{"formula": "amorphous mixed oxide of indium, gallium and zinc in the atomic proportions 1:4:1", "case": "O atom (bonded to 2 In and 1 Ga; to 2 In, 1 Ga and 1 Zn without the defect; 2.88 Å from the defect) at interstitial H (charge -1; as a hydroxyl; nearest metals Ga at 2.5 Å, Ga at 2.5 Å, Ga at 2.7 Å, Ga at 2.9 Å and Zn at 2.9 Å)", "xc": "r2SCAN meta-GGA", "remark": "not checked against measurements; a learned potential made the glass; metals trap two of the electrons, and in HSE06 such forms are almost never as stable as charge +1; includes a lasting rearrangement of the glass; without the cell's charged background, about 0.2 eV higher per unit of positive charge; with the core hole its sign may differ", "O 1s binding energy shift in the initial-state approximation, relative to the O mean in the pristine film [eV]": -0.85, "O 1s binding energy shift in the initial-state approximation, relative to the same atom without the defect [eV]": -0.68}
{"formula": "amorphous In-Ga oxide (In:Ga = 1:1)", "case": "O atom (bonded to 2 In and 2 Ga; to 1 In and 2 Ga without the defect; 2.27 Å from the defect) at an O vacancy with one H 3.2 Å away (charge -1; as H on metal; the missing O was bonded to 1 In and 2 Ga; the metals nearest to the vacant site are In at 1.7 Å, Ga at 1.7 Å, Ga at 2.2 Å, Ga at 2.6 Å and Ga at 3.5 Å)", "xc": "r2SCAN meta-GGA", "remark": "not checked against measurements; a learned potential made the glass; metals trap two of the electrons, and in HSE06 such forms are almost never as stable as charge +1; includes a lasting rearrangement of the glass; without the cell's charged background, about 0.2 eV higher per unit of positive charge; with the core hole its sign may differ", "O 1s binding energy shift in the initial-state approximation, relative to the O mean in the pristine film [eV]": -0.33, "O 1s binding energy shift in the initial-state approximation, relative to the same atom without the defect [eV]": -0.25}
{"formula": "amorphous mixed oxide of indium, gallium and zinc in the atomic proportions 3:2:1", "case": "O atom (bonded to 2 In and 1 Ga; 2.86 Å from the defect) at an O vacancy holding one H (charge +1; as H on metal; the missing O was bonded to 4 In; nearest metals In at 2.0 Å, In at 2.2 Å, In at 2.2 Å, In at 2.3 Å and Ga at 3.3 Å)", "xc": "r2SCAN meta-GGA", "remark": "not checked against measurements; a learned potential made the glass; without the cell's charged background, about 0.2 eV higher per unit of positive charge; with the core hole its sign may differ", "O 1s binding energy shift in the initial-state approximation, relative to the O mean in the pristine film [eV]": -0.45, "O 1s binding energy shift in the initial-state approximation, relative to the same atom without the defect [eV]": 0.08}
{"formula": "amorphous mixed oxide of indium, gallium and zinc in the atomic proportions 2:1:3", "case": "O atom (bonded to 1 In, 1 Ga and 2 Zn; 2.98 Å from the defect) at an O vacancy with one H 2.6 Å away (charge -1; as H on metal; the missing O was bonded to 3 In and 1 Zn; the metals nearest to the vacant site are In at 1.8 Å, Zn at 2.3 Å, In at 2.3 Å, In at 2.6 Å and Zn at 2.8 Å)", "xc": "r2SCAN meta-GGA", "remark": "not checked against measurements; a learned potential made the glass; it may ionize in a larger cell; metals trap two of the electrons, and in HSE06 such forms are almost never as stable as charge +1; without the cell's charged background, about 0.2 eV higher per unit of positive charge; with the core hole its sign may differ", "O 1s binding energy shift in the initial-state approximation, relative to the O mean in the pristine film [eV]": 0.17, "O 1s binding energy shift in the initial-state approximation, relative to the same atom without the defect [eV]": -0.27}
{"formula": "a-InGaO (In:Ga = 2:1)", "case": "O atom (bonded to 2 In and 1 Ga; 2.53 Å from the defect) at interstitial H (charge -1; as H on metal; nearest metals In at 1.8 Å, In at 1.8 Å, Ga at 3.0 Å, Ga at 3.1 Å and In at 3.3 Å)", "xc": "r2SCAN meta-GGA", "remark": "not checked against measurements; a learned potential made the glass; usually not the lowest form at this charge; without the cell's charged background, about 0.2 eV higher per unit of positive charge; with the core hole its sign may differ", "O 1s binding energy shift in the initial-state approximation, relative to the O mean in the pristine film [eV]": -0.10, "O 1s binding energy shift in the initial-state approximation, relative to the same atom without the defect [eV]": -0.17}
{"formula": "amorphous mixed oxide of indium, gallium and zinc in the atomic proportions 1:2:1", "case": "O atom (bonded to 1 In, 1 Ga and 1 Zn; 2.41 Å from the defect) at an O vacancy with two H 2.2 and 4.7 Å away (charge +2; as one H on metal and a hydroxyl; the missing O was bonded to 2 In, 1 Ga and 1 Zn; the metals nearest to the vacant site are Zn at 2.0 Å, Ga at 2.1 Å, In at 2.5 Å, In at 2.9 Å and Ga at 3.2 Å)", "xc": "r2SCAN meta-GGA", "remark": "not checked against measurements; a learned potential made the glass; without the cell's charged background, about 0.2 eV higher per unit of positive charge; with the core hole its sign may differ", "O 1s binding energy shift in the initial-state approximation, relative to the O mean in the pristine film [eV]": -0.37, "O 1s binding energy shift in the initial-state approximation, relative to the same atom without the defect [eV]": 0.05}
{"formula": "underdense amorphous InGaZnO4 of density 5.24 g/cm³", "case": "O atom (bonded to 2 In and 1 Zn; 3.72 Å from the defect) at interstitial H (charge +1; as a hydroxyl; nearest metals Zn at 2.5 Å, Zn at 2.6 Å, Ga at 3.3 Å, Zn at 3.4 Å and In at 3.4 Å)", "xc": "r2SCAN meta-GGA", "remark": "not checked against measurements; a learned potential made the glass; includes a lasting rearrangement of the glass; without the cell's charged background, about 0.2 eV higher per unit of positive charge; with the core hole its sign may differ", "O 1s binding energy shift in the initial-state approximation, relative to the O mean in the pristine film [eV]": -0.27, "O 1s binding energy shift in the initial-state approximation, relative to the same atom without the defect [eV]": -0.05}
{"formula": "amorphous In-Ga-Zn oxide (In:Ga:Zn = 5:1:6)", "case": "O atom (bonded to 2 In and 1 Zn; 3.59 Å from the defect) at an O vacancy (charge 0; the missing O was bonded to 1 In and 3 Zn; nearest metals In at 1.8 Å, Zn at 1.9 Å, Zn at 2.1 Å, Zn at 2.7 Å and Zn at 3.7 Å)", "xc": "r2SCAN meta-GGA", "remark": "not checked against measurements; a learned potential made the glass; with the core hole its sign may differ", "O 1s binding energy shift in the initial-state approximation, relative to the O mean in the pristine film [eV]": 0.25, "O 1s binding energy shift in the initial-state approximation, relative to the same atom without the defect [eV]": 0.30}
{"formula": "a-InZnO (In:Zn = 1:2)", "case": "O atom (bonded to 2 In and 2 Zn; 3.37 Å from the defect) at interstitial H (charge +1; as a hydroxyl; nearest metals Zn at 2.3 Å, In at 2.7 Å, Zn at 2.8 Å, In at 2.9 Å and Zn at 3.0 Å)", "xc": "r2SCAN meta-GGA", "remark": "not checked against measurements; a learned potential made the glass; includes a lasting rearrangement of the glass; without the cell's charged background, about 0.2 eV higher per unit of positive charge; with the core hole its sign may differ", "O 1s binding energy shift in the initial-state approximation, relative to the O mean in the pristine film [eV]": 0.07, "O 1s binding energy shift in the initial-state approximation, relative to the same atom without the defect [eV]": -0.23}
{"formula": "amorphous mixed oxide of indium, gallium and zinc in the atomic proportions 2:3:1", "case": "O atom (bonded to 3 Ga; 2.76 Å from the defect) at interstitial H (charge +1; as a hydroxyl; nearest metals Ga at 2.4 Å, Ga at 2.6 Å, In at 2.7 Å, Ga at 2.8 Å and Ga at 3.0 Å)", "xc": "r2SCAN meta-GGA", "remark": "not checked against measurements; a learned potential made the glass; without the cell's charged background, about 0.2 eV higher per unit of positive charge; with the core hole its sign may differ", "O 1s binding energy shift in the initial-state approximation, relative to the O mean in the pristine film [eV]": 0.15, "O 1s binding energy shift in the initial-state approximation, relative to the same atom without the defect [eV]": 0.00}
{"formula": "a-GaZnO (Ga:Zn = 2:1)", "case": "O atom (bonded to 2 Ga and 1 Zn; 2.72 Å from the defect) at an O vacancy holding one H (charge -1; as H on metal; the missing O was bonded to 2 Ga and 2 Zn; nearest metals Ga at 1.8 Å, Zn at 2.1 Å, Zn at 2.1 Å, Ga at 2.4 Å and Ga at 3.3 Å)", "xc": "r2SCAN meta-GGA", "remark": "not checked against measurements; a learned potential made the glass; metals trap two of the electrons; includes a lasting rearrangement of the glass; without the cell's charged background, about 0.2 eV higher per unit of positive charge; with the core hole its sign may differ", "O 1s binding energy shift in the initial-state approximation, relative to the O mean in the pristine film [eV]": 0.37, "O 1s binding energy shift in the initial-state approximation, relative to the same atom without the defect [eV]": -0.10}
{"formula": "a-GaZnO (Ga:Zn = 1:1)", "case": "O atom (neighbours Ga at 1.85 Å (which has 4 O), Ga at 1.85 Å (4 O), Zn at 2.21 Å (4 O), Zn at 2.36 Å (5 O)), quenched, defect-free, sample ID 4", "xc": "r2SCAN meta-GGA", "remark": "not checked against measurements; a learned potential made the glass", "O 1s binding energy shift in the initial-state approximation, relative to the O mean in the pristine film [eV]": 0.10}
{"formula": "a-GaZnO (Ga:Zn = 1:2)", "case": "O atom (neighbours Ga at 1.89 Å (which has 4 O), Ga at 1.90 Å (4 O), Zn at 2.07 Å (4 O)), quenched, defect-free, sample ID 7", "xc": "r2SCAN meta-GGA", "remark": "not checked against measurements; a learned potential made the glass", "O 1s binding energy shift in the initial-state approximation, relative to the O mean in the pristine film [eV]": 0.26}
{"formula": "amorphous mixed oxide of indium, gallium and zinc in the atomic proportions 1:3:6", "case": "O atom (bonded to 2 Ga and 1 Zn; 3.63 Å from the defect) at an O vacancy holding one H (charge -1; as H on metal; the missing O was bonded to 4 Zn; nearest metals Zn at 1.6 Å, Zn at 1.8 Å, Zn at 1.8 Å, Zn at 2.3 Å and Zn at 3.1 Å)", "xc": "r2SCAN meta-GGA", "remark": "not checked against measurements; a learned potential made the glass; metals trap two of the electrons, and in HSE06 such forms are almost never as stable as charge +1; without the cell's charged background, about 0.2 eV higher per unit of positive charge; with the core hole its sign may differ", "O 1s binding energy shift in the initial-state approximation, relative to the O mean in the pristine film [eV]": -0.40, "O 1s binding energy shift in the initial-state approximation, relative to the same atom without the defect [eV]": -0.30}
{"formula": "a-InZnO (In:Zn = 5:1)", "case": "O atom (bonded to 4 In; 3.04 Å from the defect) at an O vacancy (charge 0; the missing O was bonded to 3 In; nearest metals In at 1.8 Å, In at 1.9 Å, In at 2.4 Å, Zn at 3.0 Å and In at 3.8 Å)", "xc": "r2SCAN meta-GGA", "remark": "not checked against measurements; a learned potential made the glass; with the core hole its sign may differ", "O 1s binding energy shift in the initial-state approximation, relative to the O mean in the pristine film [eV]": 0.41, "O 1s binding energy shift in the initial-state approximation, relative to the same atom without the defect [eV]": 0.23}
{"formula": "amorphous In-Zn oxide (In:Zn = 1:5)", "case": "O atom (bonded to 2 In and 2 Zn; 3.26 Å from the defect) at an O vacancy (charge 0; the missing O was bonded to 1 In and 3 Zn; nearest metals Zn at 1.5 Å, Zn at 2.0 Å, Zn at 2.4 Å, In at 2.5 Å and Zn at 3.1 Å)", "xc": "r2SCAN meta-GGA", "remark": "not checked against measurements; a learned potential made the glass; with the core hole its sign may differ", "O 1s binding energy shift in the initial-state approximation, relative to the O mean in the pristine film [eV]": -0.07, "O 1s binding energy shift in the initial-state approximation, relative to the same atom without the defect [eV]": 0.17}
{"formula": "a-GaZnO (Ga:Zn = 5:1)", "case": "O atom (bonded to 3 Ga; 3.61 Å from the defect) at an O vacancy with one H 2.0 Å away (charge -1; as H on metal; the missing O was bonded to 3 Ga; the metals nearest to the vacant site are Ga at 1.2 Å, Ga at 1.5 Å, Ga at 2.9 Å, Ga at 3.3 Å and Ga at 3.5 Å)", "xc": "r2SCAN meta-GGA", "remark": "not checked against measurements; a learned potential made the glass; metals trap two of the electrons; includes a lasting rearrangement of the glass; without the cell's charged background, about 0.2 eV higher per unit of positive charge; with the core hole its sign may differ", "O 1s binding energy shift in the initial-state approximation, relative to the O mean in the pristine film [eV]": -0.31, "O 1s binding energy shift in the initial-state approximation, relative to the same atom without the defect [eV]": 0.17}
{"formula": "amorphous Ga-Zn oxide (Ga:Zn = 1:5)", "case": "O atom (of a hydroxyl; neighbours Zn at 1.97 Å (which has 4 O), Zn at 2.04 Å (4 O), Zn at 2.12 Å (5 O); H at 0.987 Å; 0.99 Å from the defect) at interstitial H (charge +1; as a hydroxyl; nearest metals Zn at 2.4 Å, Zn at 2.4 Å, Zn at 2.5 Å, Zn at 2.5 Å and Zn at 2.7 Å)", "xc": "r2SCAN meta-GGA", "remark": "not checked against measurements; a learned potential made the glass; without the cell's charged background, about 0.2 eV higher per unit of positive charge; with the core hole its sign may differ", "O 1s binding energy shift in the initial-state approximation, relative to the O mean in the pristine film [eV]": 0.60, "O 1s binding energy shift in the initial-state approximation, relative to the same atom without the defect [eV]": 1.10}
{"formula": "a-InGaO (In:Ga = 1:5)", "case": "O atom (bonded to 2 Ga; 3.19 Å from the defect) at interstitial H (charge -1; as a hydroxyl; nearest metals Ga at 2.3 Å, Ga at 2.5 Å, Ga at 2.6 Å, Ga at 2.7 Å and Ga at 2.7 Å)", "xc": "r2SCAN meta-GGA", "remark": "not checked against measurements; a learned potential made the glass; metals trap two of the electrons, and in HSE06 such forms are almost never as stable as charge +1; includes a lasting rearrangement of the glass; without the cell's charged background, about 0.2 eV higher per unit of positive charge; with the core hole its sign may differ", "O 1s binding energy shift in the initial-state approximation, relative to the O mean in the pristine film [eV]": -1.07, "O 1s binding energy shift in the initial-state approximation, relative to the same atom without the defect [eV]": -0.03}
{"formula": "amorphous Ga2O3", "case": "O atom (of a hydroxyl; neighbours Ga at 1.96 Å (which has 5 O), Ga at 1.97 Å (6 O), Ga at 2.33 Å (5 O); H at 0.966 Å; 0.97 Å from the defect) at interstitial H (charge -1; as a hydroxyl; nearest metals Ga at 2.5 Å, Ga at 2.6 Å, Ga at 2.9 Å, Ga at 3.2 Å and Ga at 3.2 Å)", "xc": "r2SCAN meta-GGA", "remark": "not checked against measurements; a learned potential made the glass; it may ionize in a larger cell; metals trap two of the electrons; without the cell's charged background, about 0.2 eV higher per unit of positive charge; with the core hole its sign may differ", "O 1s binding energy shift in the initial-state approximation, relative to the O mean in the pristine film [eV]": 0.43, "O 1s binding energy shift in the initial-state approximation, relative to the same atom without the defect [eV]": 0.72}
{"formula": "a-InZnO (In:Zn = 2:1)", "case": "O atom (bonded to 4 In; 2.74 Å from the defect) at an O vacancy (charge +2; the missing O was bonded to 3 In; nearest metals In at 2.3 Å, In at 2.7 Å, In at 2.8 Å, Zn at 2.9 Å and Zn at 3.0 Å)", "xc": "r2SCAN meta-GGA", "remark": "not checked against measurements; a learned potential made the glass; includes a lasting rearrangement of the glass; without the cell's charged background, about 0.2 eV higher per unit of positive charge; with the core hole its sign may differ", "O 1s binding energy shift in the initial-state approximation, relative to the O mean in the pristine film [eV]": 0.36, "O 1s binding energy shift in the initial-state approximation, relative to the same atom without the defect [eV]": 0.38}
{"formula": "a-InZnO (In:Zn = 1:3)", "case": "O atom (bonded to 1 In and 2 Zn; 2.73 Å from the defect) at interstitial H (charge -1; as H on metal; nearest metals Zn at 1.6 Å, Zn at 1.7 Å, Zn at 2.7 Å, In at 2.9 Å and Zn at 3.2 Å)", "xc": "r2SCAN meta-GGA", "remark": "not checked against measurements; a learned potential made the glass; usually not the lowest form at this charge; includes a lasting rearrangement of the glass; without the cell's charged background, about 0.2 eV higher per unit of positive charge; with the core hole its sign may differ", "O 1s binding energy shift in the initial-state approximation, relative to the O mean in the pristine film [eV]": -0.46, "O 1s binding energy shift in the initial-state approximation, relative to the same atom without the defect [eV]": 0.28}
{"formula": "a-InGaO (In:Ga = 1:2)", "case": "O atom (bonded to 3 Ga; 3.49 Å from the defect) at interstitial H (charge -1; as a hydroxyl; nearest metals Ga at 2.4 Å, In at 2.8 Å, Ga at 2.9 Å, Ga at 3.1 Å and Ga at 3.4 Å)", "xc": "r2SCAN meta-GGA", "remark": "not checked against measurements; a learned potential made the glass; metals trap two of the electrons, and in HSE06 such forms are almost never as stable as charge +1; without the cell's charged background, about 0.2 eV higher per unit of positive charge; with the core hole its sign may differ", "O 1s binding energy shift in the initial-state approximation, relative to the O mean in the pristine film [eV]": 0.43, "O 1s binding energy shift in the initial-state approximation, relative to the same atom without the defect [eV]": 0.14}
{"formula": "amorphous mixed oxide of indium, gallium and zinc in the atomic proportions 2:1:2", "case": "O atom (bonded to 1 In and 3 Zn; 2.84 Å from the defect) at an O vacancy (charge 0; the missing O was bonded to 1 In and 3 Zn; nearest metals Zn at 1.5 Å, In at 1.9 Å, Zn at 2.3 Å, Zn at 2.5 Å and Zn at 3.7 Å)", "xc": "r2SCAN meta-GGA", "remark": "not checked against measurements; a learned potential made the glass; with the core hole its sign may differ", "O 1s binding energy shift in the initial-state approximation, relative to the O mean in the pristine film [eV]": -0.42, "O 1s binding energy shift in the initial-state approximation, relative to the same atom without the defect [eV]": -0.27}